Simulation summary

At the HSE06+D3(BJ) level, ordered HfSe0.5S1.5 (No. 164) (remark: doubtful: it includes the strain energy of another functional's geometry) shows an enthalpy of mixing ΔH_mix from the P-3m1 end members HfS2 and HfSe2 of 3.387 meV/atom.